Computed values

formula  space group  case  method  remark  surface energy [J/m2]
MgScHf(100) slab  P4/nmm, no. 129  9.5 Å thick layer  hybrid DFT (HSE06)  doubtful: it includes the strain energy of another functional's geometry  1.39